Computed values

Compound & Case & Theory & Remark & Result \\
\hline
RhCl(PF$_{3}$)* dissociation into RhCl* and PF$_{3}$* on O-precovered Rh(111) (6.0 O/nm²) & supercell area of 1.01 nm² & harmonic transition-state theory on rev-vdW-DF2 & this method missed its lab check on clean surfaces' barriers; the barrier may be too high, as the path starts above the reactants' lowest state; the layer rearranges into a higher form than its reference, and a lower one may exist; the barrier may be too low, as DFT didn't follow the whole path & log10 of the forward rate constant in s⁻¹ (200 °C) 3.3; log10 of the forward rate constant in s⁻¹ (300 °C) 4.9; log10 of the forward rate constant in s⁻¹ (400 °C) 6.1; log10 of the backward rate constant in s⁻¹ (300 °C, per site at unit coverages) 0.7 \\
reaction cyclo[C(CH3)CH2CH2CHCH]* → MeCpH* + H* on Pt(111) & MeCpH: 1-methylcyclopentadiene & harmonic transition-state theory on rev-vdW-DF2 & this method missed its lab check on barriers & log10 of the forward rate constant in s⁻¹ (200 °C) 7.0; log10 of the forward rate constant in s⁻¹ (300 °C) 8.1; log10 of the forward rate constant in s⁻¹ (400 °C) 8.8; log10 of the backward rate constant in s⁻¹ (300 °C, per site at unit coverages) 4.6 \\
Mo((CH$_{3}$)$_{3}$CN)Cl$_{2}$(a) → MoCl$_{2}$(a) + (CH$_{3}$)$_{3}$CN(a) on molybdenum (110) & - & harmonic transition-state theory on optB88-vdW//rev-vdW-DF2 & the same calculation in rev-vdW-DF2 missed its lab check on barriers; a bond is so stretched that an adsorbate may be little more than its pieces & log10 of the forward rate constant in s⁻¹ (200 °C) 7.2; log10 of the forward rate constant in s⁻¹ (300 °C) 8.1; log10 of the forward rate constant in s⁻¹ (400 °C) 8.8 \\
surface reaction CH$_{2}$C(C)CHO(ads) + O(ads) → CH$_{2}$C(C)CO(ads) + OH(ads) on Ru(10$\bar{1}$5) & - & harmonic transition-state theory on r2SCAN+rVV10//rev-vdW-DF2 & the same calculation in rev-vdW-DF2 missed its lab check on barriers & log10 of the forward rate constant in s⁻¹ (200 °C, per site at unit coverages) -4.2; log10 of the forward rate constant in s⁻¹ (300 °C, per site at unit coverages) -1.2; log10 of the forward rate constant in s⁻¹ (400 °C, per site at unit coverages) 0.9; log10 of the backward rate constant in s⁻¹ (300 °C, per site at unit coverages) -0.1 \\